Sr6As3P in Cm; HSE06 (remark: doubtful: it includes the strain energy of another functional's geometry); formation energy -1.21 eV/atom
Ni1 Pd3 Pt3 Sn1 in Amm2; SevenNet-l3i5 (machine-learned potential); formation energy -0.26 eV/atom
CaAl2S4 (calcium thioaluminate) in I422; MACE-MPA-0 (machine-learned potential); formation energy -1.38 eV/atom
YPt5As in P4/mmm; LAK (remark: doubtful: it includes the strain energy of another functional's geometry); formation energy -0.78 eV/atom
Cu2 Se6 Te1 in P-31m; HSE06; formation energy 0.14 eV/atom
EuAuZn2Ge in I4mm; HSE06; formation energy -0.51 eV/atom
Co4 Pt3 in Imm2; GAM (remark: doubtful: it includes the strain energy of another functional's geometry); formation energy -0.01 eV/atom
O2 Sb1 Sc2 in I4/mmm; MACE-MPA-0 (machine-learned potential); formation energy -2.67 eV/atom